When Hf1 Ni2 Pt1 in P4/mmm, tetragonal is calculated with SevenNet-0 (machine-learned potential), the shear modulus (Hill average) is 59.93 GPa, the Young's modulus (Hill average) is 161.7 GPa, the elastic constant C11 is 277.9 GPa, the elastic constant C12 is 173.5 GPa, the elastic constant C13 is 124.7 GPa and the elastic constant C33 is 226.1 GPa. We ran PBEsol on Ag2 Hg1 S4 Sn1 in I-42m, tetragonal and found that its shear modulus (Hill average) is 15.34 GPa, its Young's modulus (Hill average) is 42.51 GPa, its elastic constant C11 is 72.59 GPa, its elastic constant C12 is 56.16 GPa, its elastic constant C13 is 56.20 GPa and its elastic constant C33 is 75.18 GPa. We ran PET-OMat-S (machine-learned potential) on Ni2 Pt1 Ru1 Si2 in P4mm, tetragonal and found that its shear modulus (Hill average) is 73.59 GPa, its Young's modulus (Hill average) is 198.1 GPa, its elastic constant C11 is 253.0 GPa, its elastic constant C12 is 194.7 GPa, its elastic constant C13 is 172.5 GPa and its elastic constant C33 is 357.3 GPa. We ran PET-OMat-S (machine-learned potential) on As1 N3 Y4 in Pm-3m, cubic and found that its shear modulus (Hill average) is 85.34 GPa, its Young's modulus (Hill average) is 208.9 GPa, its highest zone-centre vibration of the computed cell is 340.6 cm⁻¹, its Poisson's ratio (Hill average) is 0.224, its longitudinal speed of sound in a polycrystal is 6.545 km/s and its transverse speed of sound in a polycrystal is 3.904 km/s. When Fe3 Ga1 In2 Ir3 Ti3 in Imm2, orthorhombic is calculated with MACE-MPA-0 (machine-learned potential), the shear modulus (Hill average) is 60.09 GPa, the Young's modulus (Hill average) is 160.5 GPa, the highest zone-centre vibration of the computed cell is 229.1 cm⁻¹, the energy of mixing from TiFeIrGa and TiFeIrIn in the F-43m structure is 8.102 meV/atom, the Poisson's ratio (Hill average) is 0.335 and the longitudinal speed of sound in a polycrystal is 4.672 km/s. We ran PET-OMat-S (machine-learned potential) on Sr2CaSb2 in Cmc21 and found that its shear modulus (Hill average) is 16.30 GPa, its Young's modulus (Hill average) is 40.73 GPa, its Poisson's ratio (Hill average) is 0.250, its longitudinal speed of sound in a polycrystal is 3.494 km/s, its transverse speed of sound in a polycrystal is 2.018 km/s and its elastic Debye temperature is 198.2 K. We ran SevenNet-0 (machine-learned potential) on YPt6B2 in P6/mmm and found that its shear modulus (Hill average) is 24.82 GPa, its Young's modulus (Hill average) is 71.17 GPa, its elastic constant C11 is 249.4 GPa, its elastic constant C12 is 158.8 GPa, its elastic constant C13 is 124.8 GPa and its elastic constant C33 is 291.1 GPa. When Ca1 Cu2 S1 Se3 Sn1 in Cm, monoclinic is calculated with MACE-MPA-0 (machine-learned potential), the shear modulus (Hill average) is 9.82 GPa, the Young's modulus (Hill average) is 27.49 GPa, the Poisson's ratio (Hill average) is 0.400, the longitudinal speed of sound in a polycrystal is 3.606 km/s, the transverse speed of sound in a polycrystal is 1.472 km/s and the elastic Debye temperature is 168.7 K. We ran PET-OMAD-S (machine-learned potential) on Cu2 Mg1 Ti1 in Fm-3m, cubic and found that its shear modulus (Hill average) is 53.08 GPa, its Young's modulus (Hill average) is 136.8 GPa, its elastic constant C11 is 144.0 GPa, its elastic constant C12 is 89.39 GPa, its elastic constant C44 is 82.64 GPa and its Poisson's ratio (Hill average) is 0.288. We ran PET-OMat-S (machine-learned potential) on In1 Li1 Se3 Zr1 in P2_1/m, monoclinic and found that its shear modulus (Hill average) is 15.99 GPa, its Young's modulus (Hill average) is 40.05 GPa, its Poisson's ratio (Hill average) is 0.253, its longitudinal speed of sound in a polycrystal is 3.153 km/s, its transverse speed of sound in a polycrystal is 1.814 km/s and its elastic Debye temperature is 203.4 K. We ran PET-OMat-S (machine-learned potential) on Cu1 Ga2 Pt1 in I-4m2, tetragonal and found that its shear modulus (Hill average) is 26.19 GPa, its Young's modulus (Hill average) is 73.61 GPa, its elastic constant C11 is 172.7 GPa, its elastic constant C12 is 130.0 GPa, its elastic constant C13 is 96.26 GPa and its elastic constant C33 is 177.0 GPa. When RbScHgBr6 in P312 is calculated with PBEsol, the shear modulus (Hill average) is 3.58 GPa, the Young's modulus (Hill average) is 9.82 GPa, the elastic constant C11 is 25.97 GPa, the elastic constant C12 is 15.88 GPa and the elastic constant C13 is 9.85 GPa. We ran PET-OMAD-S (machine-learned potential) on Ba1 Bi1 Br1 Mg1 in R-3m, rhombohedral and found that its shear modulus (Hill average) is 15.16 GPa, its Young's modulus (Hill average) is 38.79 GPa, its elastic constant C11 is 50.49 GPa, its elastic constant C12 is 21.86 GPa, its elastic constant C13 is 21.11 GPa and its elastic constant C33 is 37.38 GPa. When Au1 Cl1 Rb2 in Cmcm, orthorhombic is calculated with PBEsol, the shear modulus (Hill average) is 7.72 GPa, the Young's modulus (Hill average) is 19.80 GPa, the Poisson's ratio (Hill average) is 0.283, the longitudinal speed of sound in a polycrystal is 2.322 km/s and the transverse speed of sound in a polycrystal is 1.278 km/s. We ran PET-OMat-S (machine-learned potential) on Cu4 In1 Nb1 in F-43m, cubic and found that its shear modulus (Hill average) is 36.01 GPa, its Young's modulus (Hill average) is 98.87 GPa, its elastic constant C11 is 155.6 GPa, its elastic constant C12 is 116.4 GPa, its elastic constant C44 is 54.04 GPa and its Poisson's ratio (Hill average) is 0.373. When In5GaAs3PSb2 in P1 is calculated with PBEsol, the shear modulus (Hill average) is 25.36 GPa, the Young's modulus (Hill average) is 65.73 GPa, the highest zone-centre vibration of the computed cell is 302.4 cm⁻¹, the energy of mixing from In5GaP4Sb2 and In5GaAs4Sb2 in the C222 structure is 1.032 meV/atom, the Poisson's ratio (Hill average) is 0.296 and the Vickers hardness (empirical estimate) is 3.830 GPa. We ran PET-OMAD-S (machine-learned potential) on Sr6HfO8 in Fm-3m and found that its shear modulus (Hill average) is 60.09 GPa, its Young's modulus (Hill average) is 148.2 GPa, its elastic constant C11 is 177.0 GPa, its elastic constant C12 is 50.55 GPa, its elastic constant C44 is 58.10 GPa and its Poisson's ratio (Hill average) is 0.233. We ran CHGNet 0.3.0 (machine-learned potential) on Ge1 Nb2 O8 Sr1 in C2/m, monoclinic and found that its shear modulus (Hill average) is 20.32 GPa, its Young's modulus (Hill average) is 53.13 GPa, its Poisson's ratio (Hill average) is 0.307, its longitudinal speed of sound in a polycrystal is 4.190 km/s, its transverse speed of sound in a polycrystal is 2.210 km/s and its elastic Debye temperature is 293.4 K. When Cr1 Ga1 Mn2 in Fm-3m, cubic is calculated with PET-OMat-S (machine-learned potential), the shear modulus (Hill average) is 79.63 GPa, the Young's modulus (Hill average) is 204.1 GPa, the elastic constant C11 is 226.8 GPa, the elastic constant C12 is 120.4 GPa, the elastic constant C44 is 104.3 GPa and the Poisson's ratio (Hill average) is 0.282. When InAl4P5 in Imm2 is calculated with GFN1-xTB (tight binding), the shear modulus (Hill average) is 33.81 GPa, the Young's modulus (Hill average) is 87.23 GPa, the Poisson's ratio (Hill average) is 0.290, the Vickers hardness (empirical estimate) is 5.106 GPa, the longitudinal speed of sound in a polycrystal is 6.393 km/s and the transverse speed of sound in a polycrystal is 3.478 km/s. We ran r2SCAN on CaF2 in Pnma and found that its shear modulus (Hill average) is 36.31 GPa, its Young's modulus (Hill average) is 95.69 GPa, its Poisson's ratio (Hill average) is 0.318, its longitudinal speed of sound in a polycrystal is 6.230 km/s and its transverse speed of sound in a polycrystal is 3.219 km/s. Experimentally, CaF2 (Fm-3m) has a Young's modulus of 96.5 GPa (single crystal). Experimentally, CaF2 (cubic, Fm-3m) has a Poisson's ratio of 0.29 (polycrystal, 293 K). Experimentally, CaF2 (fluorite, Fm-3m) has a longitudinal speed of sound of 6.674 km/s (295.5 K, Hill average of single-crystal constants, pulse ultrasonic) and a transverse speed of sound of 3.664 km/s (298 K, Hill average of single-crystal constants, pulse ultrasonic). Experimentally, CaF2 (phase not stated) has a shear modulus of 43.9 GPa (polycrystal, 195 K, Hill average computed from single-crystal elastic constants). When Au1 P1 Sr2 in Fm-3m, cubic is calculated with PET-OMAD-S (machine-learned potential), the shear modulus (Hill average) is 29.17 GPa, the Young's modulus (Hill average) is 73.12 GPa, the elastic constant C11 is 106.9 GPa, the elastic constant C12 is 20.60 GPa, the elastic constant C44 is 22.35 GPa and the Poisson's ratio (Hill average) is 0.253. When Cl1 O4 Sb2 Sc1 in P4/mmm, tetragonal is calculated with PET-OMat-S+D3(BJ) (machine-learned potential), the shear modulus (Hill average) is 49.33 GPa, the Young's modulus (Hill average) is 124.4 GPa, the elastic constant C11 is 192.1 GPa, the elastic constant C12 is 119.1 GPa, the elastic constant C13 is 37.93 GPa and the elastic constant C33 is 95.31 GPa. We ran PBEsol on B2 RhY in Pm-3m, cubic and found that its shear modulus (Hill average) is 37.55 GPa, its Young's modulus (Hill average) is 102.1 GPa, its elastic constant C11 is 165.7 GPa, its elastic constant C12 is 99.49 GPa, its elastic constant C44 is 40.85 GPa and its Poisson's ratio (Hill average) is 0.360. When In2 P1 Sb1 in R3m, rhombohedral is calculated with PET-MAD-S 1.6 (machine-learned potential), the shear modulus (Hill average) is 23.84 GPa, the Young's modulus (Hill average) is 62.02 GPa, the elastic constant C11 is 86.40 GPa, the elastic constant C12 is 34.92 GPa, the elastic constant C13 is 31.25 GPa and the elastic constant C33 is 98.80 GPa. We ran SevenNet-0 (machine-learned potential) on Ca2 N2 Sr1 in P-3m1, trigonal and found that its shear modulus (Hill average) is 29.31 GPa, its Young's modulus (Hill average) is 77.38 GPa, its elastic constant C11 is 124.9 GPa, its elastic constant C12 is 61.01 GPa, its elastic constant C13 is 55.83 GPa and its elastic constant C33 is 75.67 GPa. We ran PET-OMat-S+D3(BJ) (machine-learned potential) on Cl6 Na2 Rb1 Rh1 in R3, rhombohedral and found that its shear modulus (Hill average) is 8.48 GPa, its Young's modulus (Hill average) is 21.99 GPa, its elastic constant C11 is 31.99 GPa, its elastic constant C12 is 15.90 GPa, its elastic constant C13 is 12.94 GPa and its elastic constant C33 is 20.19 GPa. When LuNa2GaS4 in I-4 is calculated with PBEsol, the shear modulus (Hill average) is 6.82 GPa, the Young's modulus (Hill average) is 18.86 GPa, the elastic constant C11 is 59.77 GPa, the elastic constant C12 is 27.79 GPa and the elastic constant C13 is 29.10 GPa. When Ag1 Bi1 Ga2 Te2 in I-4m2, tetragonal is calculated with SevenNet-0 (machine-learned potential), the shear modulus (Hill average) is 10.76 GPa, the Young's modulus (Hill average) is 29.33 GPa, the elastic constant C11 is 52.47 GPa, the elastic constant C12 is 23.21 GPa, the elastic constant C13 is 30.66 GPa and the elastic constant C33 is 47.17 GPa. We ran PET-OMAD-S (machine-learned potential) on Mg1 O6 Pt3 in Cmmm, orthorhombic and found that its shear modulus (Hill average) is 82.93 GPa, its Young's modulus (Hill average) is 219.4 GPa, its Poisson's ratio (Hill average) is 0.323, its longitudinal speed of sound in a polycrystal is 5.481 km/s, its transverse speed of sound in a polycrystal is 2.804 km/s and its elastic Debye temperature is 419.1 K. When Ag1 Au1 W10 in C2/m, monoclinic is calculated with MACE-MPA-0 (machine-learned potential), the shear modulus (Hill average) is 54.11 GPa, the Young's modulus (Hill average) is 151.7 GPa, the Poisson's ratio (Hill average) is 0.402, the longitudinal speed of sound in a polycrystal is 4.227 km/s, the transverse speed of sound in a polycrystal is 1.714 km/s and the elastic Debye temperature is 228.8 K. When Co2 Fe1 Ga3 In1 in C2/m, monoclinic is calculated with SevenNet-l3i5 (machine-learned potential), the shear modulus (Hill average) is 47.17 GPa, the Young's modulus (Hill average) is 125.2 GPa, the highest zone-centre vibration of the computed cell is 295.8 cm⁻¹, the energy of mixing from FeCo2In4 and FeCo2Ga4 in the I4/mmm structure is 37.34 meV/atom, the Poisson's ratio (Hill average) is 0.327 and the longitudinal speed of sound in a polycrystal is 4.731 km/s.